At the harmonic transition-state theory on r2SCAN+rVV10//rev-vdW-DF2 level, the reaction Ru(CO)5* → Ru(CO)4* + CO* on Ru(0001) precovered with 10.1 O per nm² (1.59 nm² cell) (remark: the same calculation in rev-vdW-DF2 missed its lab check on clean surfaces' barriers; may be too fast, as any rise to the separated fragments isn't counted) shows a log10 γ (reaction probability per gas-phase collision with the surface, no blocking by the layer, 300 °C) of 0.0.
At the harmonic transition-state theory on rev-vdW-DF2 level, the dissociation of adsorbed HCOOH into adsorbed COOH and H on (CH₃)₃CN-precovered Mo(321) (3.0 (CH₃)₃CN per nm²) (in-plane cell area 1.67 nm²) (remark: this method missed its lab check on clean surfaces' barriers; the layer has a lower arrangement that the search missed; counts from the reactant's rearranged layer; the search may have missed a lower arrangement of the layer; any barrier to entering the layer is left out) shows a log10 γ (reaction probability per gas-phase collision with the surface, no blocking by the layer, 300 °C) of 0.0.